| Crystal | Symmetry | Functional | Remark | Density of states within about 0.2 eV of the Fermi level [states/eV per atom] |
|---|---|---|---|---|
| Sr2WInO6 | #225 | DFT-PBEsol | doubtful: the average over energy may be far from the value at the Fermi level itself, and can even change the other way | 0.732 |